r²SCAN+rVV10 predicts that Mn$_\text{i}$ in Hg$_3$BeSe$_4$ (I$\bar{4}$2m) (remark: may include the filling of a band, with the framework broken) has a binding energy of a single interstitial Mn atom of -0.68 eV.

DFT (PBEsol) predicts that interstitial Mn in HfTiN2 (R-3m) has a binding energy of a single interstitial Mn atom of -5.13 eV, a relaxation volume of one Mn interstitial of 17.0 Å³ and a change in total magnetization of the cell upon insertion of one Mn atom of 0.00 μ_B.